crystal & symmetry & case & method & remark & result \\
\hline
monoclinic Mo$_{3}$Rh$_{4}$ & No. 11 & - & r²SCAN & - & volume 14 Å³ per atom \\
orthorhombic sodium octahydrotriborate (NaB$_{3}$H$_{8}$) & No. 59 & - & r²SCAN+rVV10 & - & theoretical band gap 5.2 eV \\
monoclinic K$_{3}$BS$_{3}$ & No. 14 & - & HSE & - & theoretical band gap 3.7 eV \\
hexagonal Sc$_{5}$Si$_{3}$ & No. 193 & - & r²SCAN+rVV10 & - & volume 20 Å³ per atom \\
tetragonal Bi$_{2}$RuO$_{6}$ & No. 136 & - & r²SCAN & - & theoretical band gap 0.0 eV \\
triclinic Mg$_{8}$Hg$_{3}$RuS$_{12}$ & No. 1 & - & HSEsol & - & energy of formation -1.1 eV per atom \\
orthorhombic Dy$_{3}$Cd$_{5}$ & No. 65 & - & r²SCAN & - & volume 24 Å³ per atom \\
monoclinic Ag$_{16}$Zn$_{8}$Sn$_{7}$MoTe$_{8}$S$_{24}$ & No. 8 & - & r²SCAN+rVV10 & - & volume 24 Å³ per atom \\
tetragonal LuBiO$_{4}$ & No. 125 & (111) surface & r²SCAN & - & surface energy 0.9 J/m² \\
MgZnSe2 & P-4m2 & (100) surface & r²SCAN+rVV10 & from the mean of two faces 0.5 eV apart & semilocal electron affinity 3.82 eV; semilocal ionisation energy 6.24 eV \\
cubic ordered Cd$_{0.25}$Zn$_{0.75}$S & No. 215 & (110) surface & r²SCAN+rVV10 & - & semilocal electron affinity 3.96 eV; semilocal ionisation energy 6.30 eV \\
monoclinic YSb$_{15}$Br$_{48}$ & No. 8 & (010) surface & r²SCAN+rVV10 & - & surface energy 0.2 J/m² \\
cubic Fe$_{3}$CuN & No. 221 & (111) surface & r²SCAN & - & surface energy 2.0 J/m² \\
rhombohedral Fe$_{12}$GaSi$_{3}$ & No. 166 & (11$\bar{2}$0) surface & r²SCAN & - & work function 4.7 eV \\
monoclinic Fe$_{8}$Ni & No. 12 & elements: metals & r²SCAN & - & energy of the cheapest swap of two unlike atoms 0.06 eV \\
HgAl2S4 & Fd-3m & (311) surface & r²SCAN & - & surface energy 0.5 J/m² \\
orthorhombic HfVIr & No. 74 & (211) surface & r²SCAN & - & surface energy 2.7 J/m² \\
CdPd3O4 & Pm-3n & - & r²SCAN & - & density 8.62 g/cm³; energy above competing phases 0 meV/atom; cohesive energy 3.83 eV/atom; states at Fermi level 0.14 per eV per atom \\
fcc calcium & - & (110) surface & r²SCAN & - & surface energy 0.6 J/m² \\
monoclinic Ag$_{2}$Al$_{2}$TeSe$_{3}$ & No. 5 & - & G0W0@r²SCAN (with r²SCAN's spin-orbit coupling added) & - & theoretical least direct gap by G0W0 with spin-orbit coupling 2.42 eV; theoretical excess of the least direct gap over the band gap by G0W0 with spin-orbit coupling 0.00 eV \\
Th2SnN2 & I4/mmm & - & r²SCAN & - & energy of formation -1.5 eV per atom \\
tetragonal BaMg$_{4}$Si$_{3}$ & No. 123 & (102) surface & r²SCAN & - & work function 3.5 eV \\
tetragonal Sr$_{8}$Sb$_{4}$OF$_{2}$ & No. 139 & - & DD-RSH-CAM with spin-orbit coupling & - & theoretical excess of the least direct gap over the band gap by DD-RSH-CAM 0.00 eV \\
triclinic Mg$_{8}$Cd$_{8}$OTe$_{8}$Se$_{7}$ & No. 1 & - & DD-r²SCANH with spin-orbit coupling & - & theoretical band gap 1.6 eV \\
cubic ordered Ta$_{0.5}$Nb$_{0.5}$ & No. 221 & - & r²SCAN & - & bulk modulus 189 GPa \\
SrMg2Bi2 & P-3m1 & - & r²SCAN+rVV10 & - & energy of formation -0.8 eV per atom \\
Li2ZnGeO4 & Pc & - & r²SCAN & - & volume 11 Å³ per atom \\
pyrochlore Mn$_{2}$Sc$_{2}$O$_{7}$ & - & neutral O vacancy defect, O-rich growth conditions & r²SCAN & - & defect formation energy 2.9 eV \\
rhombohedral In$_{2}$(CN$_{2}$)$_{3}$ & No. 167 & - & HSE & - & volume 14 Å³ per atom \\
YPdSn & P-62m & - & r²SCAN & - & energy of formation -1.0 eV per atom \\
hexagonal Au$_{10}$In$_{3}$ & No. 176 & (0001) surface & RPBE & - & adsorption energy of N by RPBE 2.31 eV \\
Rb2HfF6 & P-3m1 & - & r²SCAN & - & theoretical least direct gap 8.20 eV \\